Simulation summary

formula; symmetry; system; theory; result
Ag2PdF4; -; (010) film, about 9 Å thick (on the ordered crystal's own axes), with Cl for the outermost F; HSE; electron affinity 4.03 eV
FeCo5Ga2; I4/mmm; neutral iron vacancy (V(Fe)), periodic cell with 32 atoms; r²SCAN; "density of states within about 0.4 eV of the Fermi level 0.624 states/eV per atom; spin polarisation near the Fermi level -46.87 %; net spin moment of the cell 38.11 μB; largest spin moment on one atom 3.046 μB"
TiP2S6; R3; neutral sulfur vacancy (V(S)) (site 1 of 2), 36-atom supercell, referenced to the pure elements; r²SCAN+D3(BJ); defect formation energy 1.60 eV
Cd3Zn2Se3TeS; Cm; -; v2-sregTM; computed band gap 0.69 eV
MgZrPdAg; F-43m; -; r²SCAN; "lattice constant a 6.619 Å; density 7.555 g/cm³; mean distance to the nearest neighbour 2.866 Å; shortest distance between two atoms 2.866 Å"
ordered Ta0.375Nb0.625N; P-6m2; -; PET-OMAD-S (machine-learned potential); "elastic constant C44 197.9 GPa; Poisson's ratio (Hill average) 0.255"
PbBrI; Pnma; (010) surface, 11.2 Å film; PBEsol+D3(BJ); ionization potential 6.22 eV
InGa3P2Sb2; P-4m2; substitutional germanium on the gallium site (Ge(Ga)) (next to 4 Sb), on 1 of 12 sublattice sites; GAM; substitution energy 0.83 eV
LaYPdCu; F-43m; substitutional nickel on the copper site (Ni(Cu)), on 1 of 8 sublattice sites; HSE; substitution energy -0.14 eV
ScHfTi2Sb2(100); I4mm; t_film = 5.9 Å; GGA-PBEsol; computed band gap 0.00 eV
SmMnSi(100); P4/nmm; t_film = 7.8 Å; PBEsol+DMFT; "largest lasting moment of a d shell in the paramagnet 2.247 μB; largest instantaneous moment of a d shell 2.775 μB"
SnSi5Ge6; P2; neutral silicon vacancy (V(Si)) (site 1 of 3), 24-atom supercell, referenced to the pure elements; PET-OMat-S (machine-learned potential); defect formation energy 2.04 eV